Simulation summary

Calculations on the Cl_S defect (site 1 of 3) in wurtzite-stannite CZGS (space group Pmn2_1, no. 31) (1 in 16) with HSE yield a calculated highest occupied to lowest unoccupied eigenvalue gap of 0.936 eV, a total magnetization of the cell of 1 Bohr magnetons and a maximum atom-resolved spin moment of 0.218 Bohr magnetons. Calculations on the Cr_Ru defect in B20 RuGe (space group P2_13, no. 198) (1 in 16) with GGA-PBEsol yield a calculated highest occupied to lowest unoccupied eigenvalue gap of 0.000 eV. With DFT-LDA, we obtain for Sb substituting for Hg in Cd5HgSeTe5 (space group P3m1) (1 in 4) (remark: doubtful: the moment doesn't fit the electron count, so bands are partly filled on this k-mesh) a calculated highest occupied to lowest unoccupied eigenvalue gap of 0.000 eV. With GGA-PBEsol, we obtain for O substituting for P (site 2 of 4) in In4GaP4Sb (space group Cm) (1 in 12) a calculated highest occupied to lowest unoccupied eigenvalue gap of 0.000 eV. Calculations on the Bi_S defect (next to 6 Mg) in ordered Mg0.75Cd0.125Zn0.125S (space group P4/mmm, no. 123) (1 in 16) with HSE yield a calculated highest occupied to lowest unoccupied eigenvalue gap of 0.000 eV. Calculations on β-FeB4O7 with HSE12 yield a calculated highest occupied to lowest unoccupied eigenvalue gap of 4.930 eV and a maximum atom-resolved spin moment of 3.577 Bohr magnetons. Calculations on the V_Te^{0} defect (site 3 of 7) in Mg2CdHg4Te7 (space group R3m, no. 160) (42-atom cell) with GGA-PBEsol (remark: doubtful: it relaxed to a cell whose proportions differ from the given one's by over 8%) yield a calculated highest occupied to lowest unoccupied eigenvalue gap of 0.187 eV. With r2SCAN+D3(BJ), we obtain for the V_S^{0} defect (site 3 of 3) in ordered MoS0.75Se0.75Te0.5 (space group Cm, no. 8) (24-atom cell) a calculated highest occupied to lowest unoccupied eigenvalue gap of 0.189 eV. Calculations on Nb substituting for Zr in Zr4CoAg (space group P4/mcc) (1 in 16) with r2SCAN+SOC yield a calculated highest occupied to lowest unoccupied eigenvalue gap of 0.000 eV. With GGA-PBEsol, we obtain for Ag2FeGeSe4 (space group Pm) (remark: doubtful: it relaxed to a cell whose proportions differ from the given one's by over 8%) a calculated highest occupied to lowest unoccupied eigenvalue gap of 0.000 eV. With r²SCAN, we obtain for the Sb_Co defect in melilite Sr2CoGe2O7 (1 in 4) a calculated highest occupied to lowest unoccupied eigenvalue gap of 0.752 eV. With HSE, we obtain for Cd substituting for In in In2SSe2 (space group I41md) (1 in 12) a calculated highest occupied to lowest unoccupied eigenvalue gap of 0.000 eV. Calculations on the Br_i^{0} defect in KNaTeBr6 (space group P312, no. 149) (27-atom cell) with HSE06+SOC yield a calculated highest occupied to lowest unoccupied eigenvalue gap of 1.900 eV, a total magnetization of the cell of 0.987 Bohr magnetons, a maximum atom-resolved spin moment of 0.432 Bohr magnetons and a maximum absolute site-resolved orbital moment m_orb of 0.025 Bohr magnetons. With DFT-LDA, we obtain for P substituting for Se (site 1 of 3) in TiSn4S7Se3 (space group P3m1) (11.1% P) a calculated highest occupied to lowest unoccupied eigenvalue gap of 0.000 eV. Calculations on the Mo_Zr defect in ZrS (zirconium monosulfide) (space group I4_1md, no. 109) (1 in 18) with GGA-PBEsol yield a calculated highest occupied to lowest unoccupied eigenvalue gap of 0.000 eV. With HSE, we obtain for Re substituting for In in In2Ge2O7 (space group Fd-3m) (1 in 8) a calculated highest occupied to lowest unoccupied eigenvalue gap of 0.721 eV, a total magnetization of the cell of 0.000 Bohr magnetons and a maximum atom-resolved spin moment of 0.002 Bohr magnetons. Calculations on wurtzstannite copper zinc tin sulfide with HSE yield a calculated highest occupied to lowest unoccupied eigenvalue gap of 1.339 eV. Calculations on the Hf_i^{0} defect in ordered Hf0.5Zr0.5Se1.5Te0.5 (space group Pm, no. 6) (24-atom cell) with r2SCAN+D3(BJ) yield a calculated highest occupied to lowest unoccupied eigenvalue gap of 0.000 eV. Calculations on the V_Sn^{0} defect (next to 4 Se and 2 Te) in PbSnSeTe (space group Pmm2, no. 25) (32-atom cell) with r²SCAN yield a calculated highest occupied to lowest unoccupied eigenvalue gap of 0.000 eV. Calculations on a vanadium-on-Hf substitution (site 2 of 3) in ordered Hf0.75Zr0.25S1.25Se0.75 (space group P3m1, no. 156) (1 in 9) with DD-RSH-CAM (remark: doubtful: the moment doesn't fit the electron count, so bands are partly filled on this k-mesh) yield a calculated highest occupied to lowest unoccupied eigenvalue gap of 0.000 eV, a total magnetization of the cell of 2 Bohr magnetons and a maximum atom-resolved spin moment of 1.888 Bohr magnetons. With MS-B86bl, we obtain for the V_In^{0} defect (next to 3 As and 1 Sb) in ordered InAs0.75Sb0.25 (space group Pmm2, no. 25) (32-atom cell) a calculated highest occupied to lowest unoccupied eigenvalue gap of 0.000 eV. Calculations on the Al_In defect (site 4 of 6) in In6GaAs2Sb5 (space group R3m, no. 160) (16.7% Al) with r2SCANh yield a calculated highest occupied to lowest unoccupied eigenvalue gap of 0.019 eV. Calculations on the Hg_B defect in BaSb2B2O7 (space group R32, no. 155) (1 in 6) with DSH yield a calculated highest occupied to lowest unoccupied eigenvalue gap of 2.280 eV, a total magnetization of the cell of 1 Bohr magnetons and a maximum atom-resolved spin moment of 0.211 Bohr magnetons. Calculations on PdSnS (space group P2_13, no. 198) with SOGGA yield a calculated highest occupied to lowest unoccupied eigenvalue gap of 0.062 eV.